1. InMo<sub>4</sub>S<sub>8</sub> in F-43m: r2SCAN meta-GGA other spins edge below the valence band top 0.05 eV, other spins edge above the conduction band bottom 0.79 eV
2. Br<sub>5</sub>PuSn in P-1: r2SCAN+rVV10 other spins edge below the valence band top 0.48 eV, other spins edge above the conduction band bottom 1.66 eV